Computed values

| crystal | space group | system | method | remark | result |
|---|---|---|---|---|---|
| GdKS2 | No. 166 | neutral Gd vacancy, relative to the pure elements, supercell of 28 atoms | MS0 | doubtful: it includes the strain energy of another functional's geometry | defect formation energy 10.09 eV |
| SbP (antimony phosphide) | No. 2 | neutral interstitial P, 36-atom simulation cell | rVV10 | - | density of states within about 0.4 eV of the Fermi energy 0.213 states/eV per atom |
| NbZrSb | No. 62 | - | DFT (PBEsol) | - | volume 20.4 Å^3/atom |
| HfMgAs2 | No. 160 | (11-20) surface, thickness t = 9.5 Å | DFT (PBEsol) | - | work function 4.56 eV |